Simulation summary

[BEEF-vdW] monoclinic Zn₂STe (Cm), neutral missing Zn atom (site 5 of 6), cell size N_atoms = 36 (remark: doubtful: the moment doesn't fit the electron count, so bands are partly filled on this k-mesh): net spin magnetisation per cell = 0.703 Bohr magnetons, largest on-site spin moment = 0.063 Bohr magnetons